Computed values

GGA-PBEsol gives Si$_{\mathrm{In}}$ in wurtzite InN (net charge +1 e) (remark: the host's gap nearly or wholly closes in this functional) an isotropic on-site force constant of Si of 23.2 eV/Å².